First-principles data

W2MoSi6 [C2/m], (100) surface, 15.6 Å film / r2SCAN+SOC / calculated band-gap energy: 0.00 eV